## SrPtH4 in Immm, no. 71
GGA-PBEsol results
formation energy: -0.56 eV per atom

## Ba2Hf2ZrO8 in C2/m, no. 12
MACE-MPA-0 (machine-learned potential) results
formation energy: -3.47 eV per atom

## CaAgGa3 in I-4m2, no. 119
r²SCAN results
formation energy: -0.40 eV per atom

## TaWAl6 in C2/m, no. 12
MACE-MPA-0 (machine-learned potential) results
formation energy: -0.26 eV per atom